Simulation summary

r²SCAN predicts that the (100) surface of Ta-Mo compound Ta5Mo (C2/m) (9.8 Å thin film) has an average nearest-neighbor distance ⟨d_NN⟩ of 2.729 Å, a film thickness (nucleus to nucleus) of 7.830 Å and a minimum nearest-neighbour distance of 2.677 Å.
optB88-vdW gives the neutral point defect V_Cd (site 2 of 2) in magnesium cadmium zinc telluride Mg2Cd2ZnTe5 (Cm) (40-site supercell, all Δμ = 0 relative to the elemental phases) (remark: doubtful: it includes the strain energy of another functional's geometry) a formation energy E_f of 2.3 eV.
HSE predicts that the calcium zinc ruthenium oxide Ca7ZnRu2O12 (R32) has a magnetic moment of 0.2 Bohr magnetons per atom.
rev-vdW-DF2 predicts that the hafnium zirconium tantalum selenide HfZrTaSe6 (R3) has a volume per atom of 24 Å³/atom.